First-principles data

Formula	Space group	Case	Theory	Remark	Result
TcRb2Br2I4	C2/m	-	TASK	-	electronic density of states near the Fermi level (within about 0.2 eV) 1.424 states/eV per atom
Ti3ZnAl2	P4/mmm	-	PET-OMat-S (machine-learned potential)	-	mean atomic volume 16 Å^3/atom
Ca4Pb3BaTe8	I4/mmm	-	WC	-	average electron effective mass 0.14 m0
ZnSc4S2	P21/m	P_{S} defect, 1 out of 8	PET-MAD-S 1.6 (machine-learned potential)	-	energy of substitution 1.0 eV
I	Cmcm	-	r2SCAN+D3(BJ)	-	lattice parameter a 7.224 Å; unit cell dimension b 5.064 Å; lattice constant c 9.369 Å
PtHf2Si2 (100) surface	P4/mbm	film 12.6 angstroms in thickness	HSE06	-	calculated electronic band gap 0.0 eV
LaPdGeP	P4/nmm	-	PET-OMat-S (machine-learned potential)	without LO-TO splitting	maximum zone-center phonon frequency (no LO-TO splitting) 365 cm^-1
Mo2Nb6Ta (100) surface	C2/m	film 9.7 angstroms in thickness	r2SCAN+SOC	-	E_vac − EF 3.8 eV
ordered Co3Al1.5Ga2.5	Pm	-	PBEsol	-	heat of formation -0.4 eV atom⁻¹
Rb2AgPS4	P-1	(100) surface, 11.5 Å film	HSE06	-	IP 4.8 eV
GaPt2Y	P63/mmc	-	HSE06	-	electronic density of states near the Fermi level (within about 0.2 eV) 0.456 states/eV per atom
MoWSnS6	Cm	two-dimensional (2D) nanosheet, 1 ML	HISS+SOC	-	calculated electronic band gap 1.1 eV
Ga4HgAs4S	R3m	-	MACE-MPA-0 (machine-learned potential)	-	lowest optical phonon frequency at Γ (imaginary shown as negative) 22.71 cm^-1
Ga3AlP2Sb2	R3m	(11-20) surface, 4.1 Å film	BEEF-vdW	-	IP 5.5 eV
Na2CN2 (100) surface	C2/m	film 9.5 angstroms in thickness	r2SCAN	-	surface energy 0.7 J/m2
V2NiO6	C2/c	v_{V}⁰ defect, pure-element reservoirs, 36-atom supercell	r2SCAN+rVV10	doubtful: it includes the strain energy of another functional's geometry	defect formation enthalpy ΔHf 14.1 eV